Simulation summary

Sb3AlAs2P2 [Pmm2], SL with (m, n) = (1, 1) / DFT (PBE) / formation enthalpy: 0.0 eV/atom
Zr2Ti2NbWN6 [P3m1], SL with (m, n) = (2, 2) / RPBE (remark: doubtful: it includes the strain energy of another functional's geometry) / formation enthalpy: -1.3 eV/atom